* IrPr2Si3 in #191: DFT (r2SCAN) crystallographic density Dx 7.30 g/cm^3, decomposition energy ΔEd (compound minus competing phases) -25 meV/atom, electronic density of states at the Fermi level N(EF) 0.34 per eV per atom
* Cu5MgO8 in I-4m2: r²SCAN+U crystallographic density Dx 5.54 g/cm^3, decomposition energy ΔEd (compound minus competing phases) 95 meV/atom
* Cr2F12Zn in #2: r²SCAN+rVV10 crystallographic density Dx 3.76 g/cm^3, decomposition energy ΔEd (compound minus competing phases) -3 meV/atom, atomization energy per atom 3.77 eV per atom
* MnPd3Cu4 in R-3m: DFT (r2SCAN) crystallographic density Dx 9.82 g/cm^3, decomposition energy ΔEd (compound minus competing phases) 62 meV/atom, atomization energy per atom 4.06 eV per atom, electronic density of states at the Fermi level N(EF) 0.25 per eV per atom
* Al3C6Zr4 in #194: DFT (r2SCAN) crystallographic density Dx 5.36 g/cm^3, decomposition energy ΔEd (compound minus competing phases) -1 meV/atom, atomization energy per atom 6.83 eV per atom, electronic density of states at the Fermi level N(EF) 0.07 per eV per atom
* NbNi15Sb4 in #12: DFT (r2SCAN) crystallographic density Dx 9.75 g/cm^3, decomposition energy ΔEd (compound minus competing phases) 36 meV/atom, atomization energy per atom 4.44 eV per atom, electronic density of states at the Fermi level N(EF) 0.62 per eV per atom
* ThOsSi3 in I4mm: DFT (r2SCAN) crystallographic density Dx 9.40 g/cm^3, decomposition energy ΔEd (compound minus competing phases) -30 meV/atom, atomization energy per atom 6.28 eV per atom, electronic density of states at the Fermi level N(EF) 0.29 per eV per atom
* As2HfPd7 in #139: r²SCAN+rVV10 crystallographic density Dx 11.00 g/cm^3, decomposition energy ΔEd (compound minus competing phases) 16 meV/atom, atomization energy per atom 4.97 eV per atom, electronic density of states at the Fermi level N(EF) 0.46 per eV per atom
* NaCl-type BaS: DFT (r2SCAN) crystallographic density Dx 4.24 g/cm^3, decomposition energy ΔEd (compound minus competing phases) -330 meV/atom, atomization energy per atom 4.92 eV per atom [experiment: density 4.25 g/cm³, cohesive energy 214.6 kcal/mol (rock salt)]
* Al2Ba3N4 in #52: DFT (r2SCAN) crystallographic density Dx 5.44 g/cm^3, decomposition energy ΔEd (compound minus competing phases) -48 meV/atom, atomization energy per atom 4.73 eV per atom [experiment: density 5.457 g/cm³ (orthorhombic, single crystal, calculated from lattice parameters)]
* O6SnTi2 in #162: r²SCAN+U crystallographic density Dx 5.31 g/cm^3, decomposition energy ΔEd (compound minus competing phases) 46 meV/atom
* MnNi2 in #141: DFT (r2SCAN) crystallographic density Dx 8.30 g/cm^3, decomposition energy ΔEd (compound minus competing phases) 41 meV/atom, atomization energy per atom 4.35 eV per atom, electronic density of states at the Fermi level N(EF) 0.51 per eV per atom